We ran Boltzmann equation in r²SCAN, with Mg's mass set to 9 on CaMg2Bi2 in P-3m1 (temperature: 300, grain: 50, mass of: Mg, mass: 9.0) and found that its mean lattice thermal conductivity in grains of 50 nm at 300 K by the Boltzmann equation in r2SCAN, with one element's mass changed is 2.45 W/(m K).

We ran Boltzmann equation in r²SCAN+rVV10, with P's mass set to 74.9 on SrThAsP in R3m (temperature: 300, grain: 50, mass of: P, mass: 74.9) and found that its mean lattice thermal conductivity in grains of 50 nm at 300 K by the Boltzmann equation in r2SCAN, with one element's mass changed is 4.49 W/(m K).